Calculated properties

Cu (Fm-3m), ordered alloy formed by replacing 1 out of every 16 Cu atoms with Sb, charge-neutral Cu$_{15}$Sb supercell (Im-3m) under uniaxial tensile stress along [110]
functional: RPBE
remark: not checked against measurements; earlier instabilities weren't tested
ideal strength in tension (first peak of the true stress vs. strain curve): 3.44 GPa
critical engineering strain ε$_{c}$ at peak tensile stress: 7.5 %
Δσ$_{ideal}$/σ$_{ideal}$(pure host): -22.4 %

(10-11) symmetric tilt grain boundary about [1-210] in h.c.p. Ru, 0 K tensile test along the GB normal without lateral cell relaxation, 450 eV cutoff, 28-site bicrystal with a minimum width of 2.7 Å and a boundary every 14 Å
functional: PBEsol
remark: not checked against measurements; usually a few % past an instability
highest normal stress reached in ideal tensile deformation: 42.2 GPa